Simulation summary

## CuGaSeTe [I2₁2₁2₁]
r2SCAN meta-GGA results
Γ-point frequency of the computational cell's topmost phonon branch: 221.7 cm^-1

## Hg₂SbPO₄I₂ [Pm]
HSE06+D3 results
Γ-point frequency of the computational cell's topmost phonon branch: 850.6 cm^-1

## AgMnInS3 [P1], +2% biaxial strain in the (001) plane
DFT (PBEsol) results
Γ-point frequency of the computational cell's topmost phonon branch: 325.2 cm^-1
maximum local spin moment: 4.000 Bohr magnetons
strain-induced change in total energy: 4.514 meV atom⁻¹
mean in-plane stress (negative in compression): 1.622 GPa

## Ag₂SiTe₃ [Cm]
r2SCAN meta-GGA results
Γ-point frequency of the computational cell's topmost phonon branch: 367.3 cm^-1

## ZrSn3O8 [I-42m]
DFT (PBEsol) results
Γ-point frequency of the computational cell's topmost phonon branch: 707.4 cm^-1

## CsRb₃Au₂Bi₂ [Pm]
r2SCAN meta-GGA results
Γ-point frequency of the computational cell's topmost phonon branch: 147.2 cm^-1

## PbSnSeTe [P2₁/m]
r2SCAN meta-GGA results
Γ-point frequency of the computational cell's topmost phonon branch: 122.6 cm^-1

## Cd2Rh2Ge [C2/m]
PET-OMat-S (machine-learned potential) results
Γ-point frequency of the computational cell's topmost phonon branch: 310.3 cm^-1

## GeO₂ [I4̄m2]
r2SCAN meta-GGA results
Γ-point frequency of the computational cell's topmost phonon branch: 956.6 cm^-1

## Al4Se3S3 [P1]
HSE06 hybrid DFT results
Γ-point frequency of the computational cell's topmost phonon branch: 449.7 cm^-1
E_mix (ref. Al₂Se₃ and Al₂S₃, both Cc): 5.468 meV atom⁻¹

## CsRbHfBr₄I₂ [Cm]
r2SCAN meta-GGA results
Γ-point frequency of the computational cell's topmost phonon branch: 195.2 cm^-1
E_mix (ref. Rb₂HfBr₄I₂ and Cs₂HfBr₄I₂, both C2/m): 2.537 meV atom⁻¹

## GaInS₃ [Cmc2₁]
r2SCAN+D3(BJ) results
Γ-point frequency of the computational cell's topmost phonon branch: 394.5 cm^-1

## Ga₄BiSb₃ [P4̄3m]
optB88-vdW results
remark: doubtful: the pseudopotential, basis or grid may have caused an error
Γ-point frequency of the computational cell's topmost phonon branch: 212.1 cm^-1

## Cd₃In₃P₃Se₂S [Cm]
HISS results
Γ-point frequency of the computational cell's topmost phonon branch: 359.2 cm^-1
E_mix (ref. CdInPS and CdInPSe, both R3m): 0.071 meV atom⁻¹

## Rb₂Au₆SiGe [R3m]
optB88-vdW results
Γ-point frequency of the computational cell's topmost phonon branch: 323.6 cm^-1

## ZnCd3Te4 [Amm2]
DFT (PBEsol) results
Γ-point frequency of the computational cell's topmost phonon branch: 172.6 cm^-1
E_mix (ref. ZnTe and CdTe, both P42/mnm): 9.620 meV atom⁻¹

## SrTa₂O₆ [Pbam]
HSE06 hybrid DFT results
Γ-point frequency of the computational cell's topmost phonon branch: 888.0 cm^-1

## CsKBiF₆ [P3m1]
AM05 results
Γ-point frequency of the computational cell's topmost phonon branch: 446.7 cm^-1

## Ga₄Te₃SSe₂ [Cm]
HSE06 hybrid DFT results
Γ-point frequency of the computational cell's topmost phonon branch: 340.7 cm^-1

## Cu₄Zr₂Se₅S [Cm]
HSE06 hybrid DFT results
Γ-point frequency of the computational cell's topmost phonon branch: 290.2 cm^-1
E_mix (ref. Cu₂ZrS₃ and Cu₂ZrSe₃, both C2/m): 11.45 meV atom⁻¹

## ordered Mg₀.₅Cd₀.₅F₂ [I4₁md]
r2SCAN meta-GGA results
Γ-point frequency of the computational cell's topmost phonon branch: 520.3 cm^-1
E_mix (ref. MgF₂ and CdF₂, both P42/mnm): 27.32 meV atom⁻¹

## Hf₂SbAsBi₂ [P4mm]
r2SCAN meta-GGA results
Γ-point frequency of the computational cell's topmost phonon branch: 175.8 cm^-1
E_mix (ref. HfAsBi and HfSbBi, both P4/nmm): 34.13 meV atom⁻¹

## BeMg₃Te₄ [P4̄3m]
PBEsol+U+D3(BJ)-ATM results
Γ-point frequency of the computational cell's topmost phonon branch: 427.9 cm^-1

## GaBr [Cmcm]
DFT-LDA results
Γ-point frequency of the computational cell's topmost phonon branch: 322.1 cm^-1